DFT results

According to HSE06 hybrid DFT, monoclinic ordered BeSiP0.5As1.5 (C2, monoclinic) has a theoretical band gap of 1.58 eV.

At the DFT (PBEsol) level, Ga4In2PSb5 (P3m1) (remark: without LO-TO splitting) shows a highest-frequency Γ mode without LO–TO splitting of 332 cm⁻¹.